surface-bound Ti(C6H6) on silicon-terminated C54-TiSi2(111) / r2SCAN+rVV10//rev-vdW-DF2 (remark: the same calculation in rev-vdW-DF2 missed its lab check) / formation energy (against Ti(s), CH4(g) and H2(g)): 4.91 eV
CH on O/Mo(110) at an O precoverage of 6.2 atoms/nm², lateral cell area: 1.12 nm² / rev-vdW-DF2 (remark: this method missed its lab check on clean surfaces) / formation energy (against CH4(g) and H2(g)): 0.52 eV / change in adsorption energy from the clean surface (positive if weaker): 0.34 eV
nitrogen-on-oxygen substitutional defect in InGaZnO4 (amorphous, low density, 4.75 g/cm³), O site with initial bond lengths O–Ga 1.84 and 2.02 Å, O–In 2.25 Å, O–Zn 2.35 Å, Fermi level at the CBM, chemical potentials from ½N2 and ½O2 / DD-PBE0 (remark: a learned potential made the glass; not checked against measurements, and a related check on crystals missed; a single hole may be bound too weakly; one site in one model) / formation energy (charge 0): 4.72 eV
Cl_i in a-In-Zn-O (In:Zn = 1:3), at a site where it rests at charge -1 as a chloride ion, with Cl bonded to Zn at 2.51 Å, Zn at 2.53 Å, In at 2.71 Å, Zn at 2.75 Å, Fermi level at the conduction band minimum, against ½Cl2 / r2SCAN (remark: a learned potential made the glass; not checked against measurements; one site in one model) / formation energy (charge -1): -0.44 eV
cyclic C(CH2CH3)CH2CH2CHCH adsorbed on Si-terminated CoSi2(111) / rev-vdW-DF2 (remark: this method missed its lab check) / formation energy (against CH4(g) and H2(g)): 5.43 eV
extra H atom at an interstitial site near the amorphous Al2O3/amorphous In3GaZn2O8 interface, 2.5 Å into the amorphous In3GaZn2O8 from interface 1, bonded to 1 O at charge +1, bonded to 1 O at charge -1, Fermi level at the VBM of amorphous In3GaZn2O8, against H2 molecules / r2SCAN (remark: one site in one model; the H stays a proton, with its electrons on the stack's own atoms; not checked against measurements) / formation energy (charge -1): 1.74 eV
CH3CO on the Ru/Si-terminated CsCl-type RuSi(110) surface / r2SCAN+rVV10//rev-vdW-DF2 (remark: the same calculation in rev-vdW-DF2 missed its lab check) / formation energy (against CH4(g), H2O(g) and H2(g)): 2.16 eV
Cl_O in amorphous In-Ga oxide (In:Ga = 2:1), O site with In nearest neighbors at 2.08, 2.14, 2.15 and 2.40 Å before doping, EC − EF = 0, energies referred to ½Cl2 and ½O2 / HISS (remark: a learned potential made the glass; not checked against measurements; one site in one model; includes a lasting rearrangement of the glass) / formation energy (charge -1): 3.63 eV
Ti(N(CH3)2)N adsorbed on N/Ti-terminated TiN(100) / RPBE//rev-vdW-DF2 (remark: the same calculation in rev-vdW-DF2 missed its lab check) / formation energy (against Ti(s), CH4(g), NH3(g) and H2(g)): 2.63 eV
oxygen adatom on Si-terminated IrSi(011) (axes chosen so that b < a < c) / optB88-vdW//rev-vdW-DF2 (remark: the same calculation in rev-vdW-DF2 missed its lab check) / formation energy (against H2O(g) and H2(g)): 0.07 eV
Al(C2H5) adsorbed on Al-terminated γ-TiAl(110) / r2SCAN+rVV10//rev-vdW-DF2 (remark: the same calculation in rev-vdW-DF2 missed its lab check; the slab's lower magnetic state isn't used) / formation energy (against Al(s), CH4(g) and H2(g)): 0.50 eV
cyclo[C(C)CHCHCHCH](ads) on Ru(0001) / rev-vdW-DF2 (remark: this method missed its lab check) / formation energy (against CH4(g) and H2(g)): 5.16 eV
SiClF2 on the Si-terminated (111) surface of NiSi2 / r2SCAN+rVV10//rev-vdW-DF2 (remark: the same calculation in rev-vdW-DF2 missed its lab check) / formation energy (against HF(g), SiH4(g), HCl(g) and H2(g)): -4.31 eV
CH3N(C)CH2CH2N(CH)CH3 adsorbate on the Al/Ni-terminated NiAl(110) facet / rev-vdW-DF2 (remark: this method missed its lab check) / formation energy (against CH4(g), NH3(g) and H2(g)): 7.07 eV
CoO(Me-amd) adsorbed on the Co(0001) surface, Me-amd: N,N'-dimethylacetamidinate / rev-vdW-DF2 (remark: this method missed its lab check) / formation energy (against Co(s), CH4(g), NH3(g), H2O(g) and H2(g)): 3.66 eV
H_i in a-Ga-Zn-O (Ga:Zn = 1:2), mean across 7 OH sites, each with 1 Ga and 1 Zn next to its O, Fermi level at the bottom of the conduction band, with respect to ½H2 / HSE06 (remark: a learned potential made the glass; not checked against measurements) / formation energy (charge +1): -0.34 eV
F on O's site in amorphous In-Ga-Zn oxide (In:Ga:Zn = 2:3:1), at an O site originally bonded to Ga at 1.87 Å, Ga at 2.04 Å, In at 2.26 Å, In at 2.41 Å, Fermi level at the conduction band minimum, against ½F2 and ½O2 / HISS (remark: a learned potential made the glass; not checked against measurements; one site in one model; may include the glass's own relaxation) / formation energy (charge +1): -0.26 eV / formation energy (charge -1): 0.87 eV
Al(C2H5)(acac) adsorbed on Al-terminated θ-CuAl2(001), acac: acetylacetonate / r2SCAN+rVV10//rev-vdW-DF2 (remark: the same calculation in rev-vdW-DF2 missed its lab check) / formation energy (against Al(s), CH4(g), H2O(g) and H2(g)): 3.81 eV
Co(CO)(NO) adsorbed on Co/Si-terminated CoSi(100) precovered with 15.4 Si per nm², 1.17 nm² cell / optB88-vdW//rev-vdW-DF2 (remark: the same calculation in rev-vdW-DF2 missed its lab check on clean surfaces; the surface itself rearranges; the layer rearranges into a higher form than its reference, and a lower one may exist) / formation energy (against Co(s), CH4(g), H2O(g), NH3(g) and H2(g)): 2.67 eV / change in adsorption energy from the clean surface (positive if weaker): 0.06 eV
surface-bound Rh(CH3C(CH2)CH3)(CO)2 on RhAl(110) with mixed aluminum–rhodium termination / rev-vdW-DF2 (remark: this method missed its lab check) / formation energy (against Rh(s), CH4(g), H2O(g) and H2(g)): 4.45 eV
an interstitial N2 molecule in amorphous In-Ga-Zn oxide (In:Ga:Zn = 5:1:6), at a site beside a void where it rests at charge 0 as an N2 molecule, with N bonded to no metal, and N bonded to Zn at 2.32 Å, Fermi level at the conduction band minimum, against N2 gas / DD-PBE0 (remark: a learned potential made the glass; not checked against measurements; without dispersion; one site in one model) / formation energy (charge 0): 1.58 eV
one H2O molecule incorporated in a-Ga2O3 (intact or as two OH groups), at a site beside a void where it rests at charge 0 as two hydroxyls, with O bonded to Ga at 1.88 Å, Ga at 1.95 Å, and O bonded to Ga at 1.99 Å, Ga at 2.03 Å, Fermi level at the conduction band minimum, against water vapour / r2SCAN (remark: a learned potential made the glass; not checked against measurements, and a related check on crystals missed; without dispersion; one site in one model; includes a lasting rearrangement of the glass) / formation energy (charge 0): -0.97 eV
SiHI2 on tetragonal MoSi2(112) with Si termination / RPBE//rev-vdW-DF2 (remark: the same calculation in rev-vdW-DF2 missed its lab check; some starts fell apart, so it may be short-lived) / formation energy (against HI(g), SiH4(g) and H2(g)): -1.76 eV
oxygen vacancy in amorphous indium–gallium–zinc oxide (In:Ga:Zn atomic ratio 1:1:2), site average, EF at the conduction-band edge, referenced to ½O2 / HSE06 (remark: a learned potential made the glass; not checked against measurements) / formation energy (charge +2): 3.62 eV
CH2NH2 adspecies on the Si-terminated (011) surface of PtSi (cell axes b < a < c) / r2SCAN+rVV10//rev-vdW-DF2 (remark: the same calculation in rev-vdW-DF2 missed its lab check) / formation energy (against CH4(g), NH3(g) and H2(g)): 0.08 eV
Cl_O in amorphous Ga-Zn oxide (Ga:Zn = 5:1), O site, pre-defect bonds to Ga of 1.87/1.93/1.95 Å, EF = EC, vs. ½Cl2 and ½O2 / HSE06 (relaxed in HSE06) (remark: a learned potential made the glass; not checked against measurements; one site in one model; includes a lasting rearrangement of the glass) / formation energy (charge +1): 3.31 eV / formation energy (charge -1): 3.29 eV
Mo(NH)Cl2(ads) on β-Mo2N(001) (Mo/N-term.) / r2SCAN+rVV10//rev-vdW-DF2 (remark: the same calculation in rev-vdW-DF2 missed its lab check) / formation energy (against Mo(s), HCl(g), NH3(g) and H2(g)): -3.61 eV
interstitial O near the interface of amorphous HfO2 on amorphous SiO2, 0.3 Å into the amorphous HfO2 from interface 2, bonded to 2 O at charge +2, bonded to 1 Hf + 1 Si at charge -2, Fermi level at the VBM of amorphous HfO2, against O2 molecules / HSE06 (remark: one site in one model; probably a metastable form; not checked against measurements) / formation energy (charge +1): 0.41 eV / formation energy (charge 0): 1.16 eV
MoF2 on the Si-terminated (110) surface of Mo3Si / rev-vdW-DF2 (remark: this method missed its lab check) / formation energy (against Mo(s), HF(g) and H2(g)): -1.17 eV
SiF2N(CH3)2 on the Si-terminated (10-12) surface of TaSi2 / r2SCAN+rVV10//rev-vdW-DF2 (remark: the same calculation in rev-vdW-DF2 missed its lab check) / formation energy (against CH4(g), NH3(g), SiH4(g), HF(g) and H2(g)): -2.82 eV
CCOH adsorbed on Cu(111) / optB88-vdW//rev-vdW-DF2 (remark: the same calculation in rev-vdW-DF2 missed its lab check) / formation energy (against CH4(g), H2O(g) and H2(g)): 4.57 eV
N_O in amorphous In-Ga oxide (In:Ga = 1:1), O site originally coordinated by two Ga (1.84, 1.84 Å) and one In (2.18 Å), Fermi level at the CBM, referenced to ½N2 and ½O2 / HSE06 (remark: a learned potential made the glass; not checked against measurements, and a related check on crystals missed; a single hole may be bound too weakly; one site in one model) / formation energy (charge 0): 4.54 eV